Computed values

[DFT-PBEsol] orthorhombic NiCuAl(010) surface (Cmcm, orthorhombic), 17.6 Å film: work function = 4.74 eV
[DFT-r2SCAN] tetragonal ordered Sr₀.₅Ca₀.₅CuO₂ (I4/mmm, tetragonal): bulk modulus = 128 GPa
[HISS] GaAlSeS (P-3m1), sheet, 1 layer: computed band gap = 3.17 eV
[DFT-PBEsol] trigonal Mn₂Ga₂Si(0001) surface (P3̄m1, trigonal), 10.0 Å film: work function = 4.50 eV
[DFT (LDA)] SbTeCl, neutral antisite Te on the Cl sublattice in a sheet, 36-atom cell, from the pure elements (remark: doubtful: it includes the strain energy of another functional's geometry): formation energy = 2.06 eV
[PET-OMAD-S (machine-learned potential)] tetragonal Ti₅WRu₄ (P4/mmm, tetragonal): bulk modulus = 201 GPa
[SCAN+rVV10] trigonal Mn₂GeI₆ (P3̄1m, trigonal), two-dimensional crystal, 2 layers (remark: not the ground state): largest spin moment on one atom = 4.469 μB
[PBEsol+SOC] tetragonal FePdP (P4/nmm, tetragonal): computed band gap = 0.00 eV
[HISS] La2CoAlO6 (R-3), (11-20) surface, 8.0 Å film: ionization energy = 7.55 eV
[DFT-r2SCAN] tetragonal LaY₄Al₅(110) surface (P4/mmm, tetragonal), 10.2 Å film: surface energy = 1.07 J/m2
[SOGGA] hexagonal LaRhGa(112̄0) surface (P6₃/mmc, hexagonal), 6.5 Å film (remark: doubtful: the cell's symmetry or starting geometry may have kept it from a lower structure): work function = 3.42 eV
[DFT-PBEsol] monoclinic TiHf₂NbC₄ (P2/m, monoclinic), neutral C vacancy (next to 3 Hf, 2 Nb and 1 Ti), 32-atom cell: density of states within about 0.4 eV of the Fermi level = 0.241 states/eV per atom
[mBEEF] orthorhombic BaRu₂O₆(010) surface (Pbam, orthorhombic), 10.1 Å film: computed band gap = 0.00 eV
[vdW-DF2] monoclinic Ge₂ZrF₈ (C2/m, monoclinic), two-dimensional crystal, 3 layers: cleavage energy = 0.38 J/m2
[TM] orthorhombic Ir₂Si(010) surface (Pnma, orthorhombic), 4.0 Å film: work function = 5.13 eV
[DFT-PBEsol] HfO2 (P42/nmc), (101) surface, 8.8 Å film: electron affinity = 2.59 eV; vs experimental value: HfO2 (phase not stated): electron affinity = 2.5 eV
[DFT-HSE06] cubic Hf₂Ru₆C(111) surface (Fm3̄m, cubic), 4.6 Å film: computed band gap = 0.00 eV
[r2SCAN+SOC] La5Pd2Ga (Fmmm), neutral Ga interstitial, 32-atom cell, from the pure elements: formation energy = -0.32 eV
[DFT-r2SCAN] monoclinic Cs₂Rb₂AgAuP₂ (C2, monoclinic): volume = 33.3 Å³/atom
[r2SCAN+rVV10] hexagonal Sb₂Te, substitutional Mn impurity at the Sb site (site 3 of 3), 1 in 24: substitution energy = 0.75 eV
[r2SCAN+SOC] HfTaC2 (P4/nmm), (100) surface, 9.6 Å film (remark: doubtful: it includes the strain energy of another functional's geometry): surface energy = 3.57 J/m2
[DFT-PBEsol] monoclinic CoTi₂S₄ (C2/m, monoclinic): computed band gap = 0.00 eV
[N12] tetragonal AgCuIn₂S₄ (I4̄2m, tetragonal): volume = 22.3 Å³/atom
[DFT-HSE06] orthorhombic Cs₂TlSb(100) surface (Imm2, orthorhombic), 13.8 Å film: computed smallest direct gap = 0.874 eV